Calculated properties

| formula | case | functional | remark | result |
|---|---|---|---|---|
| bilayer of GaSe-type GaInSe2 (Se-Ga-In-Se from the bottom) sliding from AbbA BaaB to AbbA CbbC stacking | sites lettered from the bottom, anions in capitals | r2SCAN+rVV10 | not checked against measurements; rough, as the fitted sliding curve is poor; the shear stress is rough | peak interlayer shear stress (out of AbbA BaaB stacking) 272 MPa |
| parallel bilayer of CdI2-type ZnCl2 on HfS2 sliding from AbC AbC to AbC BcA stacking | sites lettered from the bottom, anions in capitals, strained to a common lattice | DFT-LDA | not checked against measurements | peak interlayer shear stress (out of AbC AbC stacking) 348 MPa |
| bilayer of BiTeBr (Br-Bi-Te from the bottom) on BiTeBr (Te-Bi-Br from the bottom) sliding from AbC AbC to AbC BcA stacking | sites lettered from the bottom, anions in capitals | r2SCAN+rVV10 | not checked against measurements | peak interlayer shear stress (out of AbC BcA stacking) 251 MPa |
| anti-aligned bilayer HfS2 under interlayer sliding (initial stacking AbC AcB, final stacking AbC BaC) | under a vertical pressure of 8 GPa, sites lettered from the bottom, anions in capitals | rev-vdW-DF2 | not checked against measurements | peak interlayer shear stress 1150 MPa |